Calculated properties

AgZn$_3$GaS$_5$ (silver zinc gallium sulfide) (space group P1) by r2SCAN+rVV10 => E$_{form}$ -0.8 eV per atom
alpha-cobalt(II) pyrophosphate by r2SCAN+U => max. atomic moment 2.65 μ_B, μ$_{0M}$ 0.00 T, energy by which FM order is favored over the best competing order -3 meV per magnetic atom
silver lead pyrophosphate (space group P$\bar{1}$), (100)-oriented surface by r2SCAN => surface energy per unit area 0.3 J m-2
Cu$_2$GaBS$_4$ (space group I$\bar{4}$2m) by r2SCAN+rVV10 => modulus of rigidity (G) 49 GPa, modulus of elasticity 127 GPa
Ga$_2$GeTe (space group I$\bar{4}$2d) by PBEsol => bulk elastic modulus 52 GPa
pyrophyllite dehydroxylate (Al$_2$Si$_4$O$_{11}$) by HSE06 => calculated band-gap energy 6.1 eV
Sc3Ni2Si3 (space group Cmcm) by r2SCAN => net spin moment 0.0 μ_B/atom
Mg$_3$Ni intermetallic (space group P4$_2$/mnm), (110)-oriented surface, spin polarization neglected by r2SCAN => surface energy per unit area 1.1 J m-2
sodium rhodanide (space group Pnma) by r2SCAN+rVV10 => calculated band-gap energy 4.5 eV
nickel metasilicate (space group C2/c), (110)-oriented surface by r2SCAN+U => valence band maximum below the vacuum level 7.3 eV
hexagonal Mg$_2$Ni (space group P6$_2$22), (20$\bar{2}$1)-oriented surface, spin polarization neglected by r2SCAN => surface energy per unit area 1.2 J m-2
hexagonal lithium tetrahydroborate by r2SCAN => E$_{form}$ -0.3 eV per atom; vs experiment: LiBH4 (Pnma): formation enthalpy = -190.8 kJ/mol, or -0.3296 eV/atom (298 K)
half-Heusler TiPtGe, (110)-oriented surface by r2SCAN => surface energy per unit area 2.1 J m-2
Cr$_5$S$_8$ (chromium sulfide) (space group C2/m) by r2SCAN => volume 17 Å^3/atom
Sr$_2$GdCu$_3$O$_7$ (strontium gadolinium copper oxide) (space group Pmmm) by r2SCAN+DMFT at 600 K, paramagnetic => largest instantaneous local magnetic moment along one axis from DMFT 0.87 μ_B, largest PM-state long-lived site magnetic moment along one axis calculated with DMFT 0.31 μ_B, DMFT band gap in the paramagnetic phase 0.0 eV
CoThI (cobalt thorium iodide) (space group P$\bar{3}$m1) by r2SCAN+rVV10 => volume 27 Å^3/atom
yttrium(III) sulfide (space group C2/m) by r2SCAN => bulk elastic modulus 51 GPa
PdCrTiO$_6$ (palladium chromium titanium oxide) (space group P4$_2$nm) by r2SCAN+U => E$_{form}$ -1.9 eV per atom
Ba$_2$V$_3$O$_9$ (barium vanadium oxide) (space group P2$_1$) by r2SCAN+U => max. atomic moment 0.72 μ_B, μ$_{0M}$ 0.00 T, energy by which FM order is favored over the best competing order -2 meV per magnetic atom
nickel diarsenide (space group C2/c) by HSE06 => calculated band-gap energy 1.2 eV; vs experiment: NiAs2 (β, rammelsbergite, marcasite type, Pnnm): band gap = 0.05 eV (ceramic, thermal gap, approximate, from data at 400-500 K, resistivity vs temperature)
KV5Te8 (space group C2/m) by r2SCAN+rVV10 => calculated density 5.91 g cm⁻³, signed distance to the hull of all other phases (positive above) 9 meV per atom, E$_{coh}$ 3.90 eV per atom, DOS at E$_F$ 0.38 per eV per atom
Ga(SH)S (space group Pna2$_1$), (210)-oriented surface by r2SCAN => surface energy per unit area 0.2 J m-2
Hf$_3$AlO (hafnium aluminum oxide) (space group Cmcm) by r2SCAN => volume 16 Å^3/atom
CaV2O4 (space group Fddd) by r2SCAN+U => E$_{form}$ -2.7 eV per atom
ThNi$_5$P$_2$ (thorium nickel phosphide) (space group Immm), (101)-oriented surface, spin polarization neglected by PBEsol => work function 4.7 eV
α-cadmium diphosphide by the RPA on the bulk modulus (on r2SCAN's orbitals) => random phase approximation (RPA) bulk modulus B 64.8 GPa
Mg$_3$Se$_2$S (space group P$\bar{3}$m1) by r2SCAN+rVV10 => E$_{form}$ -1.5 eV per atom
GeMoO2 (space group R-3m) by HSE06 => calculated band-gap energy 0.0 eV
wolframite-type manganese molybdate (space group P2/c) by r2SCAN+U => energy gain ΔE of the lowest spin order identified, collinear or noncollinear, vs. the candidate's own order 0.0 meV per magnetic atom, frozen-geometry noncollinear (NCL) energy gain 0.0 meV per magnetic atom, energy lowering from the most stable collinear to a non-collinear spin structure 0.0 meV per magnetic atom, energy gain of noncoplanar order over the lowest coplanar or collinear state 0.0 meV per magnetic atom, stabilization energy of the lowest collinear or noncollinear state relative to the ferromagnet 6.5 meV per magnetic atom, magnetisation with non-collinear order allowed 0.00 T
Cs$_2$HfO$_3$ (cesium hafnium oxide) (space group Cmcm) by G0W0 with the Bethe-Salpeter equation (from r2SCAN) => calculated E$_g$^opt (G0W0+BSE) 5.37 eV, lowest G₀W₀-BSE excitation energy at Q = 0 5.39 eV, calculated binding energy of the exciton associated with the optical gap 0.84 eV
Hf$_6$FeGa$_2$ intermetallic (space group P$\bar{6}$2m) by r2SCAN => net spin moment 0.0 μ_B/atom
Na$_3$LaO$_3$ (sodium lanthanum oxide) (space group P$\bar{3}$1m), (0001)-oriented surface by r2SCAN => surface energy per unit area 0.2 J m-2